Computed values

Formula & System & Functional & Remark & Result \\
\hline
AlSb (F-43m) with Mg on 1.56% of the Al sites (2.7×10²⁰ cm⁻³) & periodic array of neutral dopants, at the undoped r2SCAN+rVV10 lattice, no spin-orbit coupling & TASK on r2SCAN geometries & not checked against measurements & energy of the conduction valley at L relative to the band edge (undoped host) 0.373 eV; change on doping in the energy of the conduction valley at L relative to the band edge -0.003 eV; energy of the conduction valley at Γ relative to the band edge (undoped host) 0.956 eV; change on doping in the energy of the conduction valley at Γ relative to the band edge -0.041 eV \\
ZnTe (F-43m) with Li on 3.12% of the Zn sites (5.6×10²⁰ cm⁻³) & periodic array of neutral dopants, at the undoped r2SCAN+rVV10 lattice, no spin-orbit coupling & TASK on r2SCAN geometries & not checked against measurements & energy of the conduction valley at L relative to the band edge (undoped host) 0.259 eV; change on doping in the energy of the conduction valley at L relative to the band edge 0.001 eV \\